First-principles data

PBEsol predicts that Ru substituting for Co in Co2FeSi [Fm-3m] (1 in 16) has a density of states within about 0.4 eV of the Fermi level of 1.018 states/eV per atom, a spin polarisation near the Fermi level of -63.20 % and a largest spin moment on one atom of 2.753 μB.